DFT results

| formula | system | theory | remark | result |
|---|---|---|---|---|
| a-InGaZnO (In:Ga:Zn = 1:2:1) | O atom (bonded to 2 Ga and 1 Zn; 3.76 Å from the defect) at interstitial H (charge -1; as a hydroxyl; nearest metals Ga at 2.4 Å, Zn at 2.6 Å, In at 3.0 Å, Ga at 3.1 Å and Ga at 3.5 Å) | r2SCAN meta-GGA | such values missed their lab check; a learned potential made the glass; it may ionize in a larger cell; metals trap two of the electrons, and in HSE06 such forms are almost never as stable as charge +1 | NQCC C_Q for ¹⁷O 5.40 MHz; EFG asymmetry parameter η 0.68 |
| a-InGaZnO (In:Ga:Zn = 1:4:1) | O atom (bonded to 3 Ga and 1 Zn; to 2 Ga and 1 Zn without the defect; 2.47 Å from the defect) at interstitial H (charge -1; as H on metal; nearest metals Ga at 1.7 Å, Zn at 1.9 Å, Zn at 2.6 Å, Ga at 3.1 Å and Ga at 3.3 Å) | HSE06 on r2SCAN geometries | such values missed their lab check; a learned potential made the glass; usually not the lowest form at this charge | NQCC C_Q for ¹⁷O 3.28 MHz |
| amorphous Ga-Zn oxide (Ga:Zn = 2:1) | O atom (bonded to 2 Ga and 1 Zn; 3.53 Å from the defect) at an O vacancy holding one H (charge +1; as H on metal; the missing O was bonded to 2 Ga and 1 Zn; nearest metals Ga at 2.1 Å, Zn at 2.4 Å, Ga at 2.5 Å, Ga at 2.6 Å and Zn at 3.2 Å) | HSE06 on r2SCAN geometries | such values missed their lab check; a learned potential made the glass | NQCC C_Q for ¹⁷O 6.79 MHz |
| amorphous In-Ga oxide (In:Ga = 2:1) | O atom (bonded to 2 In and 1 Ga; 2.45 Å from the defect) at an O vacancy holding one H (charge +1; as H on metal; the missing O was bonded to 2 In and 2 Ga; nearest metals Ga at 2.0 Å, In at 2.0 Å, In at 2.2 Å, Ga at 2.5 Å and Ga at 3.7 Å) | HSE06 on r2SCAN geometries | such values missed their lab check; a learned potential made the glass | NQCC C_Q for ¹⁷O 4.78 MHz |
| amorphous In-Ga-Zn oxide (In:Ga:Zn = 3:2:1) | O atom (bonded to 1 In, 1 Ga and 1 Zn; 3.31 Å from the defect) at an O vacancy (charge 0; the missing O was bonded to 3 In; nearest metals In at 1.7 Å, In at 2.0 Å, In at 2.3 Å, Ga at 3.0 Å and Ga at 3.5 Å) | HSE06 on r2SCAN geometries | such values missed their lab check; a learned potential made the glass; the sign means little, as η is near 1 | NQCC C_Q for ¹⁷O 4.42 MHz |
| a-InGaZnO (In:Ga:Zn = 10:1:1) | O atom (bonded to 3 In; to 4 In without the defect; 3.85 Å from the defect) at an O vacancy with one H 2.3 Å away (charge -1; as H on metal; the missing O was bonded to 3 In; the metals nearest to the vacant site are In at 1.5 Å, In at 1.9 Å, In at 2.3 Å, In at 3.1 Å and In at 3.5 Å) | HSE06 on r2SCAN geometries | such values missed their lab check; a learned potential made the glass; it may ionize in a larger cell; metals trap two of the electrons, and in HSE06 such forms are almost never as stable as charge +1 | NQCC C_Q for ¹⁷O 4.48 MHz |
| a-InGaZnO (In:Ga:Zn = 5:1:3) | O atom (bonded to 3 In and 1 Zn; 3.19 Å from the defect) at an O vacancy with one H 2.5 Å away (charge -1; as H on metal; the missing O was bonded to 3 In and 1 Zn; the metals nearest to the vacant site are In at 1.6 Å, In at 1.8 Å, Zn at 2.7 Å, In at 2.7 Å and In at 3.3 Å) | LAK on r2SCAN geometries | such values missed their lab check; a learned potential made the glass; metals trap two of the electrons, and in HSE06 such forms are almost never as stable as charge +1 | NQCC C_Q for ¹⁷O 3.21 MHz |
| amorphous Ga-Zn oxide (Ga:Zn = 1:1) | O atom (bonded to 3 Ga at 1.86 to 2.03 Å), defect-free, quenched sample 3 | LAK on r2SCAN geometries | such values missed their lab check; a learned potential made the glass | NQCC C_Q for ¹⁷O 5.21 MHz |
| In<sub>2</sub>O<sub>3</sub> with an amorphous structure | O atom (bonded to 4 In; 2.79 Å from the defect) at an O vacancy holding two H (charge +2; as one H on metal and a hydroxyl; the missing O was bonded to 4 In; nearest metals In at 2.0 Å, In at 2.3 Å, In at 2.4 Å, In at 2.9 Å and In at 4.0 Å) | HSE06 on r2SCAN geometries | such values missed their lab check; a learned potential made the glass | NQCC C_Q for ¹⁷O 5.39 MHz |
| amorphous ternary oxide containing indium and gallium in a mole ratio of 1 to 1 | O atom (bonded to 2 In and 2 Ga at 1.90 to 2.31 Å), quenched, defect-free, sample ID 7 | r2SCAN with semicore states | such values missed their lab check; a learned potential made the glass | NQCC C_Q for ¹⁷O 2.95 MHz |
| amorphous ternary oxide containing indium and zinc in a mole ratio of 1 to 2 | O atom (bonded to 1 In and 3 Zn; 3.47 Å from the defect) at interstitial H (charge +1; as a hydroxyl; nearest metals Zn at 2.3 Å, Zn at 2.5 Å, In at 2.7 Å, In at 2.7 Å and In at 2.7 Å) | r2SCAN meta-GGA | such values missed their lab check; a learned potential made the glass; the sign means little, as η is near 1 | NQCC C_Q for ¹⁷O 2.49 MHz; EFG asymmetry parameter η 0.92 |
| amorphous In-Zn oxide (In:Zn = 1:5) | O atom (bonded to 1 In and 3 Zn; 3.32 Å from the defect) at an O vacancy holding two H (charge +2; as one H on metal and a hydroxyl; the missing O was bonded to 4 Zn; nearest metals Zn at 1.7 Å, Zn at 2.0 Å, Zn at 2.2 Å, Zn at 2.6 Å and In at 3.1 Å) | LAK on r2SCAN geometries | such values missed their lab check; a learned potential made the glass; includes a lasting rearrangement of the glass | NQCC C_Q for ¹⁷O -2.58 MHz |